* layered LiMoO2 (R-3m), (11-20) surface, 6.9 Å film: PBE (remark: doubtful) density of states within about 0.2 eV of the Fermi level 0.162 states/eV per atom
* NiRu2 (11-20) (P-3m1, #164), 6.6 Å thick: PBEsol density of states within about 0.2 eV of the Fermi level 1.410 states/eV per atom
* CNTi2 (010) (Pmmn, #59), 4.2 Å thick: PBEsol density of states within about 0.2 eV of the Fermi level 0.399 states/eV per atom
* InLiO (P4/mmm, #123): PBEsol density of states within about 0.2 eV of the Fermi level 0.144 states/eV per atom
* FeNi3 (100) (I4/mmm, #139), 3.5 Å thick: LDA density of states within about 0.2 eV of the Fermi level 1.189 states/eV per atom, spin polarisation near the Fermi level -64.87 %, largest spin moment on one atom 2.980 μB
* hcp Au (P63/mmc), (0001) surface, 17.0 Å film: LDA density of states within about 0.2 eV of the Fermi level 0.320 states/eV per atom
* BrCu2Se (11-20) (R3m, #160), 3.9 Å thick: PBEsol density of states within about 0.2 eV of the Fermi level 0.954 states/eV per atom
* ScAu2In (Fm-3m): r2SCAN density of states within about 0.2 eV of the Fermi level 0.433 states/eV per atom, mean Fermi velocity 7.640 10⁵ m/s
* Ge2PbSi (Pmn2_1, #31): PBEsol density of states within about 0.2 eV of the Fermi level 0.102 states/eV per atom
* CGe2Si (100) (Pmn2_1, #31), 9.3 Å thick: PBEsol density of states within about 0.2 eV of the Fermi level 0.264 states/eV per atom
* anatase-type IrO2 (110), 4.1 Å thick: LDA density of states within about 0.2 eV of the Fermi level 0.881 states/eV per atom
* Si4TaTi (Amm2, #38): PBEsol density of states within about 0.2 eV of the Fermi level 0.434 states/eV per atom
* MoTi (010) (Cmmm, #65), 9.3 Å thick: PBEsol density of states within about 0.2 eV of the Fermi level 1.158 states/eV per atom
* AgAl (001) (I4_1/amd, #141), 6.3 Å thick: PBE (remark: doubtful) density of states within about 0.2 eV of the Fermi level 0.433 states/eV per atom
* FePdSi2Zr (I-4m2, #119): PBE density of states within about 0.2 eV of the Fermi level 0.548 states/eV per atom, shear modulus (Hill average) 88.65 GPa, Young's modulus (Hill average) 227.3 GPa, elastic constant C11 266.9 GPa, elastic constant C12 126.2 GPa, elastic constant C13 117.8 GPa
* ordered Ta0.5Nb0.5N (P-6m2, #187): PBE density of states within about 0.2 eV of the Fermi level 0.185 states/eV per atom, mean Fermi velocity 4.643 10⁵ m/s